First-principles data

LAK on r²SCAN geometries gives a Ga atom (neighbours O at 1.78, 1.82 and 1.83 Å; nearest metal Ga at 3.18 Å; 2.06 Å from the defect) at an O vacancy (charge +1; the missing O was bonded to 3 Ga; nearest metals Ga at 1.7 Å, Ga at 2.1 Å, Ga at 2.4 Å, Ga at 3.4 Å and In at 3.6 Å) in amorphous 1:4:1 indium-gallium-zinc oxide (remark: a learned potential made the glass; this form is never the stable one in HSE06) an atomic s spin population ρ_s in the PAW sphere of 0.043 electrons, a p-orbital spin population in the atom's PAW sphere of 0.055 electrons and a d component of the site-projected spin magnetisation (PAW sphere) of 0.008 electrons.

r2SCAN meta-GGA gives an O atom (neighbours Zn at 2.03 Å (which has 4 O), In at 2.17 Å (5 O), In at 2.31 Å (4 O), In at 2.49 Å (5 O); 3.02 Å from the defect) at an O vacancy (charge +1; the missing O was bonded to 2 In and 1 Zn; nearest metals In at 2.0 Å, Zn at 2.1 Å, In at 2.3 Å, In at 3.1 Å and Zn at 3.8 Å) in amorphous In-Zn oxide (In:Zn = 1:1) (remark: a learned potential made the glass; it may ionize in a larger cell; this form is never the stable one in HSE06) an atomic s spin population ρ_s in the PAW sphere of 0.007 electrons and a p-orbital spin population in the atom's PAW sphere of 0.056 electrons.

HSE06 on r²SCAN geometries gives an O atom (neighbours Ga at 1.85 Å (which has 3 O), In at 2.05 Å (5 O), In at 2.15 Å (5 O); 2.79 Å from the defect) at an O vacancy (charge +1; the missing O was bonded to 1 Ga and 3 Zn; nearest metals Ga at 1.8 Å, Zn at 2.5 Å, Zn at 2.5 Å, Zn at 2.7 Å and Zn at 3.7 Å) in low-density amorphous structure of InGaZnO₄ at 5.24 grams per cubic centimetre (remark: a learned potential made the glass; this form is never the stable one in HSE06) an atomic s spin population ρ_s in the PAW sphere of 0.008 electrons and a p-orbital spin population in the atom's PAW sphere of 0.063 electrons.

HSE06 on r²SCAN geometries gives an In atom (neighbours O at 2.03, 2.13, 2.16 and 2.54 Å; nearest metal Zn at 3.02 Å; 1.86 Å from the defect) with the most spin in its sphere at an O vacancy (charge +1; the missing O was bonded to 4 In; nearest metals In at 1.9 Å, In at 2.0 Å, In at 2.5 Å, Zn at 2.9 Å and In at 3.0 Å) in amorphous oxide of In and Zn in the atomic ratio 1:2 (remark: a learned potential made the glass; it may ionize in a larger cell; this form is never the stable one in HSE06) an atomic s spin population ρ_s in the PAW sphere of 0.100 electrons, a p-orbital spin population in the atom's PAW sphere of 0.058 electrons and a d component of the site-projected spin magnetisation (PAW sphere) of 0.008 electrons.

LAK on r²SCAN geometries predicts that a Zn atom (neighbours O at 1.89, 1.92 and 1.97 Å; nearest metal Zn at 2.69 Å; 2.05 Å from the defect) at an O vacancy holding one H (charge 0; as H on metal; the missing O was bonded to 2 In and 2 Zn; nearest metals In at 1.9 Å, Zn at 2.0 Å, Zn at 2.2 Å, In at 2.7 Å and Zn at 3.5 Å) in amorphous 1:1:2 indium-gallium-zinc oxide (remark: a learned potential made the glass; this form is never the stable one in HSE06) has an atomic s spin population ρ_s in the PAW sphere of -0.004 electrons, a p-orbital spin population in the atom's PAW sphere of 0.006 electrons and a d component of the site-projected spin magnetisation (PAW sphere) of 0.016 electrons.

r2SCAN meta-GGA gives an O atom (neighbours Ga at 1.88 Å (which has 4 O), Zn at 1.91 Å (3 O), Zn at 1.99 Å (5 O); 3.06 Å from the defect) at an O vacancy (charge +1; the missing O was bonded to 1 In, 1 Ga and 1 Zn; nearest metals In at 1.9 Å, Zn at 2.0 Å, Ga at 2.6 Å, Ga at 3.7 Å and Ga at 3.9 Å) in amorphous 1:2:1 indium-gallium-zinc oxide (remark: a learned potential made the glass; this form is never the stable one in HSE06) an atomic s spin population ρ_s in the PAW sphere of 0.008 electrons and a p-orbital spin population in the atom's PAW sphere of 0.107 electrons.

LAK on r²SCAN geometries predicts that a Zn atom (neighbours O at 1.92, 1.92 and 1.97 Å; H at 1.80 and 1.92 Å; nearest metal Zn at 2.94 Å; 1.8 Å from the defect) at an O vacancy holding two H (charge +1; as two H on metals; the missing O was bonded to 1 In, 1 Ga and 2 Zn; nearest metals Ga at 1.7 Å, Zn at 1.9 Å, Zn at 2.3 Å, In at 2.8 Å and Zn at 3.5 Å) in amorphous 1:3:2 indium-gallium-zinc oxide (remark: a learned potential made the glass; this form is never the stable one in HSE06) has an atomic s spin population ρ_s in the PAW sphere of -0.004 electrons, a p-orbital spin population in the atom's PAW sphere of 0.011 electrons and a d component of the site-projected spin magnetisation (PAW sphere) of 0.049 electrons.

r2SCAN meta-GGA predicts that an O atom (neighbours Ga at 1.89 Å (which has 4 O), Zn at 1.90 Å (3 O), Ga at 1.93 Å (4 O); 2.42 Å from the defect) at an O vacancy (charge +1; the missing O was bonded to 1 In, 2 Ga and 1 Zn; nearest metals Ga at 1.8 Å, Ga at 1.9 Å, In at 2.2 Å, Zn at 2.2 Å and In at 3.7 Å) in amorphous 2:1:1 indium-gallium-zinc oxide (remark: a learned potential made the glass; this form is never the stable one in HSE06) has an atomic s spin population ρ_s in the PAW sphere of 0.006 electrons and a p-orbital spin population in the atom's PAW sphere of 0.041 electrons.